{"formula": "orthorhombic K2O", "sg": "No. 62", "xc": "a fit to the RPA's screening (on r²SCAN's bands)", "screening wavenumber [Å⁻¹]": 1.31}
{"formula": "triclinic AuPS4", "sg": "No. 2", "xc": "a fit to the RPA's screening (on r²SCAN's bands)", "screening wavenumber [Å⁻¹]": 1.20}
{"formula": "hexagonal SrCO3", "sg": "No. 189", "xc": "a fit to the RPA's screening (on r²SCAN's bands)", "screening wavenumber [Å⁻¹]": 1.42}
{"formula": "orthorhombic LaF3", "sg": "No. 59", "xc": "a fit to the RPA's screening (on r²SCAN's bands)", "screening wavenumber [Å⁻¹]": 1.51}